DFT results

Si0.5Ge0.5(100)-(2×1), with one H on each dimer atom, etch step (*Ge)(*Si)Ge(OH)2 + H2O(g) → (*Si)Ge(OH)3 + *GeH (H2O breaking the Ge-Ge back bond; once the site has reacted with 1 H2O), at the Ge that starts bonded to O at 1.79, O at 1.80, Si at 2.40 and Ge at 2.44 Å, whose 2.44 Å bond breaks, 1.22 nm² cell by transition-state theory on rev-vdW-DF2//r2SCAN+rVV10 (remark: r2SCAN+rVV10 missed its lab check on barriers; one random arrangement of the alloy) → log10 of the rate of crossing the barrier in s⁻¹ (from the gas at 1 Torr, per free site, 25 °C) -16.4, log10 of the rate of crossing the barrier in s⁻¹ (from the gas at 1 Torr, per free site, 250 °C) -8.4, log10 of the rate of crossing the barrier in s⁻¹ (from the gas at 1 Torr, per free site, 600 °C) -4.0, log10 of the rate constant of crossing the barrier in s⁻¹ (from the adsorbed state, 25 °C) -12.9, log10 of the rate constant of crossing the barrier in s⁻¹ (from the adsorbed state, 250 °C) -2.0, log10 of the rate constant of crossing the barrier in s⁻¹ (from the adsorbed state, 600 °C) 3.8
HfO2(001) (monoclinic, hydroxylated, bridging OH at 7.6 nm⁻²), surface Hf atom (bonded to 6 O, and to O of the adsorbate; 1.1 Å below the adsorbate-free surface's top heavy atom) beside the adsorbed product of the step O-HfCl3* + H2O → O-HfCl2(OH)* + HCl (earlier: HfCl4 binds at O-H and loses Cl as HCl), adsorbed at an areal density of 0.95/nm² by HSE06 ΔSCF on r2SCAN+rVV10 geometries (remark: its lab check passed, but had no case like this; its calibration, in a metal, may not carry over; the product may have lower forms; less sure for a transition metal in a compound) → core-level Hf 4f7/2 binding energy (from the vacuum level of the adsorbate-free surface, calibrated to one measured line) 21.67 eV
orthorhombic antipolar HfO2 (space group No. 61, Pbca) containing lanthanum on 9.38% and phosphorus on 9.38% of its cation sites, stress-free, Hf26La3P3O64 SQS supercell, one configuration by DFT (r2SCAN) (remark: not checked against measurements) → energy relative to the monoclinic phase 91.7 meV per formula unit
bare AlN(10-10) surface, ordered monolayer of the phosphonic acid C12H24F3O3P (R-PO(OH)2 → RPO3H* + H*, R = 12,12,12-trifluorododecyl, H* on a surface anion) by BEEF-vdW on rev-vdW-DF2 geometries (remark: not checked against measurements; a small difference, which magnifies errors; at one density or more, protons moved, so the layer isn't quite the equation's product; at one density or more, the molecules pull a cation off the surface, and may etch it) → reaction energy per added molecule (on going from 3.24 to 4.32 per nm², negative if favourable) -2.8 eV
amorphous SiO2 (low density), reaction Si-O + NH3 → Si-NH2 + H-O of one molecule with one Si-O bond, in the pre-reactive complex for attack at Si in 4-fold O coordination, at a typical 1.61 Å bond to a leaving O that links 2 Si at an angle of 146° by r2SCAN+rVV10 (remark: the glass is a bond-switching model; the starting state may be no true minimum) → Bader charge of the attacked Si 3.26 e, Bader charge of the leaving O -1.64 e, Bader charge of the molecule's N -1.19 e, Bader charge of the transferred H 0.40 e
H-terminated Si(100)-(2×1) (one H per dimer atom), band of the bend of SiH bonded to three Si (mixed with the symmetric Si-C stretch of CH3 bonded to Si; 2 modes per cell) at the reacting site after the step Si-H* + SiMe3Cl → Si-SiMe3* + HCl, A_cell = 1.2 nm² by r2SCAN+rVV10 (remark: the product may have lower forms) → harmonic wavenumber of the band's lowest mode 607 cm-1, harmonic wavenumber of the band's highest mode 631 cm-1
4H-carborundum [P6_3mc], Si-site vanadium adjacent to a C-site vacancy, 4H polytype, charge +2, spin 1/2, on the hexagonal site of C and the quasi-cubic site of Si, about Cs symmetry, nucleus: Si with 4 C at 1.87 to 1.89 Å, 3.11 Å from the atom with the most spin, mean of 2 alike by hybrid DFT (HSE06) (remark: the isotropic part lacks core polarization) → isotropic ²⁹Si hyperfine coupling a -19.0 MHz, axial ²⁹Si hyperfine coupling b (A∥ = a + 2b) -1.36 MHz
La substituting for Ta in amorphous Ta50C25N25, unweighted average over sites by PBEsol on r2SCAN geometries (remark: not checked against measurements; a learned potential made the glass; only 1 site gave a value; sites were chosen for an easy hop of the host's atom) → barrier to hop into a neighbouring Ta vacancy 1.35 eV
polar orthorhombic (Pca21) HfO2 with Pr on 6.25% of the cation sites and compensating vacancies on 1.56% of the O sites, zero stress, one Hf30Pr2O63 SQS supercell, coherent switching path through the t-phase by r2SCAN+rVV10 (remark: the tetragonal structure is distorted; 4f levels left out) → volume per cation site (at the transition state) 33.81 Å³, theoretical band gap (at the transition state) 4.73 eV
non-crystalline In–Ga–Zn oxide with [In]:[Ga]:[Zn] = 10:1:1, O atom (bonded to 3 In and 1 Zn; 2.63 Å from the defect) at an O vacancy holding two H (charge 0; as two H on metals; the missing O was bonded to 3 In and 1 Ga; nearest metals Ga at 1.8 Å, In at 2.3 Å, In at 2.4 Å, In at 2.5 Å and In at 3.6 Å) by DFT (r2SCAN) (remark: such values missed their lab check; a learned potential made the glass; includes a lasting rearrangement of the glass) → quadrupole coupling C_Q of ¹⁷O 1.65 MHz, field-gradient asymmetry η 0.39
formation of Al(CH3)2* and Cl* from Al(CH3)2Cl* on the Al/Ni-terminated NiAl(110) slab with CH3 preadsorbed at a surface density of 7.5 nm⁻², lateral cell area: 0.94 nm² by optB88-vdW//rev-vdW-DF2 (remark: the same calculation in rev-vdW-DF2 missed its lab check on clean surfaces' barriers; an adsorbed state may be short-lived; the layer has a lower arrangement that the search missed; the barrier may be far too high, as the path may not begin at the reactant's lowest pose; the layer rearranges into a higher form than its reference, and a lower one may exist) → activation barrier from the adsorbed reactant 0.90 eV
C [Fd-3m], Al on C's site next to Ge on C's site, in its lowest form at each charge by DD-r2SCAN (remark: the pair may not be bound) → transition level above valence band (+1/0) 2.67 eV, pressure coefficient of the transition level's height above the valence band (+1/0) 12 meV/GPa, pressure coefficient of the transition level's depth below the conduction band (+1/0) -6 meV/GPa
gaseous CuF(hfac), name: fluoro(hexafluoroacetylacetonato)copper by ωB97M-V//ωB97X-D3(BJ) (remark: not checked against measurements; a ground state's spin is unsure) → adiabatic ionization energy 10.10 eV
NH2-, OH- and NH-terminated amorphous Si2N2O (1.7, 3.4 and 3.4 per nm², respectively), C atom (bonded to 3 H and N; one of 8 alike) of intact adsorbed Hf(NMe2)4, adsorbed at an areal density of 0.85/nm² by PBEsol ΔSCF on r2SCAN+rVV10 geometries (remark: its lab check passed, but had no case like this; one small patch, and a learned potential made the glass; the surface is metastable, as it has a lower form) → core-level C 1s binding energy (from the vacuum level of the adsorbate-free surface, calibrated to one measured line) 290.47 eV
tungsten on the gallium site near the interface of a-Al2O3 on a-InGaZnO4, 0.6 Å deep in the a-InGaZnO4 layer measured from interface 2, bonded to 5 O by TASK (remark: one site in one model; not converged with the cell's size; an unsure charge correction) → effective correlation energy U (charge +2) 0.78 eV, effective correlation energy U (charge +1) -0.17 eV
Ti [P63/mmc], Sb migration by the vacancy mechanism, on Ti's site, paired with a vacancy of Ti by DFT (r2SCAN) → magnetic moment of Sb (at the transition state) 0 μB, relaxation volume (at the transition state) -2.3 Å³, shortest Sb-Ti distance (at the transition state) 2.68 Å